First-principles data

We ran r2SCAN+rVV10 on the (0001) surface of AlN, three quarters of its topmost aluminum atoms capped by OH and the remainder by H₂O, following adsorption of 2.0 HCl per square nanometer (1.00 nm² cell) (remark: a rebuilt layer, which a real surface needn't reach; the polar slab has an unscreened field; the starting surface has a lower form) and found that its ⟨q_Bader⟩ before modification, lifted surface Al bonded to 1 added Cl is 2.52 e and its Bader charge after modification (mean), lifted surface Al bonded to 1 added Cl is 2.56 e.

We ran rev-vdW-DF2//r2SCAN+rVV10 on the reaction 1/2 O2(g) → O(surface) on clean Ag(100) surface after uptake of 12.0 O atoms/nm² (1.33 nm² cell) (remark: r2SCAN+rVV10 missed its lab check; a rebuilt layer, which a real surface needn't reach) and found that its avg. reaction energy, zero to current coverage is -0.46 eV and its average reaction energy from 9.0 per nm² to this coverage is -0.10 eV.

When the Be-Sc pair (Beᵢ–Sc(Ga)) in wurtzite GaN (P6₃mc) (charge +2, atom: Sc with 4 N at 2.05 to 2.16 Å, part of the defect) is calculated with PBEsol ΔSCF on r2SCAN geometries (remark: such values missed their lab check, which had only other elements), the Sc 2p XPS chemical shift vs. Sc on the Ga site (q = 0) is 1.07 eV.

When the band of the skeletal bend at N bonded to two C and two Ru (mixed with the antisymmetric Ru-N stretch of N bonded to two C and two Ru; the 2nd highest in wavenumber of 3 such; one mode per cell) at the reacting site before the step NMe2* → MeN=CH2* + H* (earlier: NMe2 is adsorbed alone) on adsorbate-free Ru(0001) (1.0 nm² cell) is calculated with r2SCAN+rVV10 (remark: not checked against measurements), the IIR per cell (E ⊥ surface) is 0.0 km/mol.